formula  space group  case  theory  remark  magnetization M [μB per atom]
ZrCo5  #191  -  r2SCAN meta-GGA  -  1.23
CeBiTe  #129  using the LaBiTe cell parameters  DFT-LDA  -  0.27
Gd2CoAl4Si2  #139  [110]–[001] shear strain: +3%  r2SCAN meta-GGA  -  1.61
U2Pd2Sn  #127  -  HSE12  -  0.91
ScMnGe  #139  -  HSE06 hybrid DFT  -  1.56
VPd3  #194  +1.5% (0001) biaxial strain  MVS  -  0.37
FePt3Ni8  #10  -  r2SCAN meta-GGA  -  0.87
La2MnIr4As3  P-4m2  -  GGA-PBEsol  not the ground state  0.21
Co3Al2  #166  +0.8% strain applied along the [0001] axis  GGA-PBEsol  -  0.51
MnFePt3Ni3  C2/m  -  r2SCAN-L  -  1.23
Ni3Au4  #139  ferromagnetic (100) planes stacked antiferromagnetically  GGA-PBEsol  -  0.00
FeCo3  #123  -  HISS  not the ground state  1.23
Ir3Fe  #63  (001) plane strained biaxially by +2%, remaining dimensions unchanged  N12  -  0.00
Eu3Mg4Y  P4/mmm  -  WC  -  2.70
Cr5NiTe8  #10  -  MS-PBEl  -  1.10
Mn3FeIr12  #229  -  r2SCAN meta-GGA  -  0.64
Zr6IrCo  #139  -  GGA-PBEsol  -  0.12
Mn2FeCoC4  #82  -2.4% strain applied along the [001] axis  HSE06 hybrid DFT  -  0.67
antiperovskite tetracobalt nitride  -  +1.5% (001) biaxial strain  r2SCAN meta-GGA  -  1.36
SrCuMnGe2  C2  -  r2SCAN meta-GGA  not the ground state  0.80
Co3Cu  #59  -  GGA-PBEsol  -  1.25
Zr2VS4Te2  Cm  +1.5% shear strain between [010] and [001]  HSE06+D3(BJ)  -  0.20
Mn2Cl2BrI  #8  uud spin arrangement  GGA-PBEsol  -  0.56
potassium hypomanganate  #121  -  HSE06 hybrid DFT  -  0.25
MoZrTi2O8  P422  at 1.5 GPa  rMS-RPBEl  -  0.17
CoSn  #221  using the CoAl cell parameters  LDA+SOC  doubtful  0.00
CuCo2Sn2  #51  +0.8% (100) biaxial strain  GGA-PBEsol  -  0.11
VSn2PtSe8  #156  +1.6% [0001] uniaxial strain, lateral dimensions fixed  HSE06 hybrid DFT  -  0.09
D019 Fe3Ga  -  uud spin arrangement  GGA-PBEsol  -  0.26
CsAuMnTe2  #67  uud spin arrangement  LDA+U  -  0.33
Na2OsCl6  R-3  -1% biaxial strain in the (0001) plane  HSE12s  -  0.22
Ni2Cu  #71  -  r2SCAN meta-GGA  -  0.41